DFT results

crystal & space group & functional & a-axis length [Å] & unit-cell edge length c [Å] & mass per unit volume [g cm⁻³] & mean nearest-neighbour distance [Å] \\
\hline
tetragonal AlCu₂Ta & No. 99 & r²SCAN & 2.842 & 6.853 & 10.05 & 2.557 \\